First-principles data

Crystal, Space group, Theory, Result
GeO, "P2_13, #198", DFT (r2SCAN), mean atomic volume 14.4 Å3/atom
ZnPbSb2, "I-42d, #122", HISS, DOS near E_F (about ±0.4 eV) 0.040 states/eV per atom